BaAu2SbAs in P21/m; r2SCAN+rVV10; interband contribution to ε2 at 0.5 eV: 53; interband contribution to ε2 at 0.75 eV: 42; interband contribution to ε2 at 1 eV: 25; interband contribution to ε2 at 1.25 eV: 16; interband contribution to ε2 at 1.5 eV: 11; interband contribution to ε2 at 2 eV: 11
orthorhombic AgSc₃S in Pnma; r²SCAN; interband contribution to ε2 at 0.5 eV: 63; interband contribution to ε2 at 0.75 eV: 52; interband contribution to ε2 at 1 eV: 34; interband contribution to ε2 at 1.25 eV: 27; interband contribution to ε2 at 1.5 eV: 19; interband contribution to ε2 at 2 eV: 9.8
orthorhombic ZrInCuTe₂Se in Cmcm; r2SCAN+rVV10; interband contribution to ε2 at 0.5 eV: 15; interband contribution to ε2 at 0.75 eV: 16; interband contribution to ε2 at 1 eV: 7.7; interband contribution to ε2 at 1.25 eV: 5.9; interband contribution to ε2 at 1.5 eV: 11; interband contribution to ε2 at 2 eV: 19
orthorhombic ZrAsP in Pnma; r²SCAN; interband contribution to ε2 at 3 eV: 24; interband contribution to ε2 at 5 eV: 15
orthorhombic Al₃Ni₂Sr in Cmcm; r²SCAN; interband contribution to ε2 at 3 eV: 14; interband contribution to ε2 at 5 eV: 6.7
tetragonal Zr₅Ge₃ in I4/mcm; r²SCAN; interband contribution to ε2 at 0.5 eV: 82; interband contribution to ε2 at 0.75 eV: 39; interband contribution to ε2 at 1 eV: 25; interband contribution to ε2 at 1.25 eV: 21; interband contribution to ε2 at 1.5 eV: 17; interband contribution to ε2 at 2 eV: 17
tetragonal Sn₅PtSe₄ in I4/mmm; r2SCAN+rVV10; interband contribution to ε2 at 0.5 eV: 38; interband contribution to ε2 at 0.75 eV: 30; interband contribution to ε2 at 1 eV: 31; interband contribution to ε2 at 1.25 eV: 33; interband contribution to ε2 at 1.5 eV: 35; interband contribution to ε2 at 2 eV: 31
monoclinic Sn₃Au₇ in C2/m; r²SCAN; interband contribution to ε2 at 3 eV: 8.8; interband contribution to ε2 at 5 eV: 5.0
cubic AuAg₄Sr in F4̄3m; r²SCAN; interband contribution to ε2 at 3 eV: 4.9; interband contribution to ε2 at 5 eV: 2.9
monoclinic InRh₂Mg₈ in C2/m; r²SCAN; interband contribution to ε2 at 0.5 eV: 95; interband contribution to ε2 at 0.75 eV: 62; interband contribution to ε2 at 1 eV: 37; interband contribution to ε2 at 1.25 eV: 33; interband contribution to ε2 at 1.5 eV: 30; interband contribution to ε2 at 2 eV: 17
orthorhombic Zn₄Au₃ in Immm; r²SCAN; interband contribution to ε2 at 0.5 eV: 87; interband contribution to ε2 at 0.75 eV: 56; interband contribution to ε2 at 1 eV: 40; interband contribution to ε2 at 1.25 eV: 23; interband contribution to ε2 at 1.5 eV: 16; interband contribution to ε2 at 2 eV: 9.9
rhombohedral Y₃La₄CaTe₈ in R3̄m; r2SCAN+rVV10; interband contribution to ε2 at 0.5 eV: 14; interband contribution to ε2 at 0.75 eV: 3.9; interband contribution to ε2 at 1 eV: 2.3; interband contribution to ε2 at 1.25 eV: 2.0; interband contribution to ε2 at 1.5 eV: 2.6; interband contribution to ε2 at 2 eV: 3.0
orthorhombic Ag₂Ru₂La₇ in Cmmm; r²SCAN; interband contribution to ε2 at 0.5 eV: 70; interband contribution to ε2 at 0.75 eV: 44; interband contribution to ε2 at 1 eV: 33; interband contribution to ε2 at 1.25 eV: 23; interband contribution to ε2 at 1.5 eV: 18; interband contribution to ε2 at 2 eV: 18
tetragonal RhSrPF in P4/nmm; r²SCAN; interband contribution to ε2 at 0.5 eV: 6.9; interband contribution to ε2 at 0.75 eV: 6.8; interband contribution to ε2 at 1 eV: 7.4; interband contribution to ε2 at 1.25 eV: 3.2; interband contribution to ε2 at 1.5 eV: 1.8; interband contribution to ε2 at 2 eV: 4.0
orthorhombic SnIn₅Mg₆ in Cmmm; r²SCAN; interband contribution to ε2 at 3 eV: 8.7; interband contribution to ε2 at 5 eV: 1.4
tetragonal NiCo₂Hf in P4/mmm; r²SCAN; interband contribution to ε2 at 3 eV: 21; interband contribution to ε2 at 5 eV: 8.7
Sr3Au3Zn8 in C2/m; r²SCAN; interband contribution to ε2 at 0.5 eV: 95; interband contribution to ε2 at 0.75 eV: 63; interband contribution to ε2 at 1 eV: 44; interband contribution to ε2 at 1.25 eV: 32; interband contribution to ε2 at 1.5 eV: 27; interband contribution to ε2 at 2 eV: 15
tetragonal Zn₅Cu₂Ir in I4/mmm; r²SCAN; interband contribution to ε2 at 0.5 eV: 43; interband contribution to ε2 at 0.75 eV: 31; interband contribution to ε2 at 1 eV: 35; interband contribution to ε2 at 1.25 eV: 25; interband contribution to ε2 at 1.5 eV: 21; interband contribution to ε2 at 2 eV: 14
tetragonal Co₂VTi₃ in P4/mmm; r²SCAN; interband contribution to ε2 at 3 eV: 26; interband contribution to ε2 at 5 eV: 8.2
tetragonal InMg₄ in I4/m; r²SCAN; interband contribution to ε2 at 0.5 eV: 119; interband contribution to ε2 at 0.75 eV: 95; interband contribution to ε2 at 1 eV: 55; interband contribution to ε2 at 1.25 eV: 44; interband contribution to ε2 at 1.5 eV: 35; interband contribution to ε2 at 2 eV: 13
tetragonal Ga₄Pr₉ in I4/m; r²SCAN; interband contribution to ε2 at 0.5 eV: 60; interband contribution to ε2 at 0.75 eV: 37; interband contribution to ε2 at 1 eV: 33; interband contribution to ε2 at 1.25 eV: 33; interband contribution to ε2 at 1.5 eV: 29; interband contribution to ε2 at 2 eV: 22
hexagonal FeZr₆Ge₂ in P6̄2m; r²SCAN; interband contribution to ε2 at 3 eV: 13; interband contribution to ε2 at 5 eV: 10
tetragonal In₂AgSe₄ in P4̄2m; r2SCAN+rVV10; interband contribution to ε2 at 0.5 eV: 6.4; interband contribution to ε2 at 0.75 eV: 3.4; interband contribution to ε2 at 1 eV: 2.8; interband contribution to ε2 at 1.25 eV: 2.4; interband contribution to ε2 at 1.5 eV: 2.0; interband contribution to ε2 at 2 eV: 1.1
tetragonal ordered Hf₀.₅Ti₀.₅Rh in P4/mmm; r²SCAN; interband contribution to ε2 at 0.5 eV: 32; interband contribution to ε2 at 0.75 eV: 25; interband contribution to ε2 at 1 eV: 21; interband contribution to ε2 at 1.25 eV: 22; interband contribution to ε2 at 1.5 eV: 19; interband contribution to ε2 at 2 eV: 16
cubic AlMo in Fd3̄m; r²SCAN; interband contribution to ε2 at 3 eV: 15; interband contribution to ε2 at 5 eV: 13
monoclinic PtPd₂Mg₈ in C2/m; r²SCAN; interband contribution to ε2 at 3 eV: 5.8; interband contribution to ε2 at 5 eV: 2.7
hexagonal Nb₃Bi₂Se₆ in P6₃/mcm; r2SCAN+rVV10; interband contribution to ε2 at 3 eV: 13; interband contribution to ε2 at 5 eV: 9.8
cubic ordered TiTa₀.₅Nb₀.₅ in F4̄3m; r²SCAN; interband contribution to ε2 at 3 eV: 16; interband contribution to ε2 at 5 eV: 12
rhombohedral Zn₁₇ScSr in R3m; r²SCAN; interband contribution to ε2 at 3 eV: 19; interband contribution to ε2 at 5 eV: 4.1
monoclinic Cu₇Rh₃ in C2/m; r²SCAN; interband contribution to ε2 at 3 eV: 12; interband contribution to ε2 at 5 eV: 5.0
tetragonal Ga₂Co₃Mg in P4/mmm; r²SCAN; interband contribution to ε2 at 0.5 eV: 29; interband contribution to ε2 at 0.75 eV: 30; interband contribution to ε2 at 1 eV: 26; interband contribution to ε2 at 1.25 eV: 26; interband contribution to ε2 at 1.5 eV: 25; interband contribution to ε2 at 2 eV: 19
tetragonal ZnPd₉Nb₂ in P4/mmm; r²SCAN; interband contribution to ε2 at 3 eV: 26; interband contribution to ε2 at 5 eV: 6.8